Q: What does HSE06 hybrid DFT give for Sc2Pt7RhIn6 (Pm) (remark: doubtful: the cell and its end members may not have kept one structure)?
A: The formation energy referenced to the R-3m phases of ScRh4In3 and ScPt4In3 is 8.429 meV/atom.

Task: estimate the DFT (PBEsol) result for Sc2PtRh7In6 (Pm).
Answer: formation energy referenced to the R-3m phases of ScRh4In3 and ScPt4In3 4.198 meV/atom